Simulation summary

At the a dielectric-dependent hybrid with spin–orbit coupling level, the Y₀.₅La₀.₅LuO₃/SrSnO₃ heterojunction (substrate: La₀.₅Bi₀.₅In₀.₅Lu₀.₅O₃(001)) (remark: this method failed a lab check: barrier for electrons) shows a conduction band offset (SrSnO3 relative to Y0.5La0.5LuO3) of -3.50 eV.